Simulation summary

| Compound | Case | Functional | Remark | Fermi energy relative to the Si VBM at which charge states -1 and -2 are equally stable [eV] |
|---|---|---|---|---|
| In at the Si site with added H near the SiO2/Si(001) interface, interface structure 3 | 3.4 Å into the Si from interface 1 | HSE | one site in one model; a metastable level; the passivant doesn't stay bonded at the defect; its rebonding leaves an atom further out short of a bond; its depth differs with its charge; this method missed its lab check | 1.09 |